DFT results

Within DFT (r2SCAN), AgPdBa6 [#148] is found to have a field gradient Vzz (Ba) of -7.11 ×10²¹ V/m², a field gradient's asymmetry (Ba) of 0.32, a quadrupole coupling size (Ba) of 40.6 MHz, a highest NQR line (Ba) of 20.6 MHz, a field gradient Vzz (Pd) of 0.40 ×10²¹ V/m² and a field gradient's asymmetry (Pd) of 0.00.
indium phosphite (In2(HPO3)3) [#176] (T/K = 300) was studied in DFT (r2SCAN), where its median speed (heat carriers along the best direction) equals 2.1 km/s and its median lifetime (heat carriers along the best direction) equals 12 ps.
HgAg2Cs3F9 [#164] was studied in DFT (r2SCAN), where its field gradient Vzz (Hg) equals 5.76 ×10²¹ V/m², its field gradient's asymmetry (Hg) equals 0.12, its quadrupole coupling size (Hg) equals 53.9 MHz and its highest NQR line (Hg) equals 27.0 MHz.
WIn2O6 [#136] was studied in r2SCAN+SOC, where its undoped conductivity over relaxation time (900 K) equals 2e-05 ×10¹⁸ per Ω m s.
Ga5FeLa3 [#189] was studied in r2SCAN+SOC, where its orbital moments (spins along c, La) equals -0.004 μB, its orbital moments (spins along c, Fe) equals 0.064 μB, its orbital moments (spins along b, La) equals -0.002 μB and its orbital moments (spins along b, Fe) equals 0.059 μB.
Within DFT (r2SCAN), La2Si [#12] is found to have a field gradient Vzz (Si) of 2.59 ×10²¹ V/m² and a field gradient's asymmetry (Si) of 0.64.
Antisite tantalum on the lithium sublattice in Ta2Li8O9 [#2] (Wyckoff site 2i, x = 0.29, y = 0.63, z = 0.05) was studied in r2SCAN with HSE06 band edges (remark: further charges may be stable), where its zero phonon line (hole capture at charge +2) equals 3.70 eV, its relaxation energy (hole capture at charge +2) equals 1.14 eV, its mean phonon energy (hole capture at charge +2) equals 71 meV, its lower bound on the Huang Rhys factor (hole capture at charge +2) equals 16.0, its classical barrier to nonradiative capture (hole capture at charge +2) equals 1.43 eV and its emission peak if radiative (hole capture at charge +2) equals 2.56 eV.
Within r2SCAN+rVV10, NbP(001) on In2S3(001) (remark: this method failed a lab check: work of separation) is found to have a work of separation of 0.86 J/m².
A chlorine dopant on an oxygen site in barium zirconate (BaZrO3) [#167] (in the growth environment that most promotes this defect) was studied in r2SCAN with HSE06 band edges (remark: further charges may be stable), where its formation energy with Fermi level at valence band top (charge +1) equals -1.50 eV.
197Au Mössbauer spectroscopy of Al7Au2Zr3 [#166] was studied in DFT (r2SCAN), where its quadrupole splitting (Au) equals -1.05 mm/s, its field gradient Vzz (Au) equals -9.93 ×10²¹ V/m² and its field gradient's asymmetry (Au) equals 0.00.
CaLaY2Co [P4/mmm] was studied in DFT (r2SCAN), where its states at Fermi level equals 1.04 per eV per atom and its unenhanced Sommerfeld coefficient equals 12.30 mJ/(mol K²).
Ca4SbAsO [#107] was studied in r2SCAN+SOC, where its undoped conductivity over relaxation time (a, 600 K) equals 7.7e-06 ×10¹⁸ per Ω m s and its undoped conductivity over relaxation time (c, 600 K) equals 1.7e-06 ×10¹⁸ per Ω m s.